DFT results

cubic Nb [Im3̄m], Cr impurity; optB86b-vdW on r2SCAN geometries (remark: the same calculation in r2SCAN missed its lab check); equilibrium activation enthalpy of interstitial diffusion, with its most stable site as the zero of energy 2.63 eV